First-principles data

compound & space group & case & functional & remark & ²⁹Si HFC A$_{xx}$ (principal value of smallest magnitude) [MHz] & median-magnitude eigenvalue of A(²⁹Si) [MHz] & largest-magnitude principal component of A(²⁹Si) [MHz] \\
\hline
diamond cubic Si & Fd-3m & interstitial Si, charge +1, spin 1/2, about C3v symmetry, nucleus: Si with 4 Si at 2.35 to 2.36 Å, 5.68 Å from the atom with the most spin, mean of 3 alike & HSE & this charge is never the stable one; the isotropic part lacks core polarization & -17.8 & -17.9 & -18.4 \\